Computed values

| formula | symmetry | case | theory | remark | result | lab value |
|---|---|---|---|---|---|---|
| ScGa2AlN4 | Pm | -2% uniaxial strain along [010] | DFT-PBE | - | elastic strain energy 3.821 meV per atom; σ_uniaxial (tensile > 0) -4.992 GPa | - |
| TaWS4 | P-3m1, #164 | - | rVV10 | - | ΔEf -1.01 eV atom⁻¹ | - |
| HfTaBa2O6 | P4/mmm, #123 | - | MACE-MPA-0 (machine-learned potential) | - | Hill shear modulus 79.93 GPa; VRH-averaged elastic modulus E 204.8 GPa; elastic stiffness coefficient c11 292.0 GPa; elastic stiffness coefficient c12 88.77 GPa; elastic stiffness coefficient c13 90.58 GPa; elastic stiffness coefficient c33 278.3 GPa | - |
| NbScSr2O6 | I4/m, #87 | uniaxial strain ε = +3% along [100] | LAK | doubtful | hole conductivity effective mass (directional harmonic mean) 2.013 m₀ | - |
| Y2SiWO8 | I-4, #82 | uniaxial strain ε = +1% along [001] | HSE06@PBE | - | computed energy band gap 4.72 eV | - |
| Al3InSc3N7 | I4mm, #107 | - | PET-OMat-S+D3(BJ) (machine-learned potential) | - | ΔEf -1.38 eV atom⁻¹ | - |
| Cd2STe | P3m1, #156 | - | DFT-PBEsol | - | atomic volume 29.3 Å^3/atom | - |
| indium monophosphide | - | (001)-plane biaxial strain: -4.5%, cell clamped out of plane | GW (G₀W₀@PBE) | - | computed direct band gap 1.433 eV | unstrained InP (zincblende, F-43m): band gap 1.42 eV (0 K) |